Simulation summary

* AuAgSn (space group Imm2): r2SCAN+SOC density of states within about 0.4 eV of the Fermi level 0.353 states/eV per atom
* Ca₅NbO₆ (space group C2/m), ε_[100] = +2.4%, uniaxial: HLE17 density of states within about 0.4 eV of the Fermi level 0.553 states/eV per atom